Calculated properties

the gas-phase dissociative electron attachment e⁻ + Si(allyl)H3 → Si(allyl)H2⁻ (rearranged) + H was studied in B2GP-PLYP-D3(BJ)//ωB97X-D3(BJ) (remark: not checked against measurements), where its thermochemical threshold energy at 0 K equals 2.54 eV.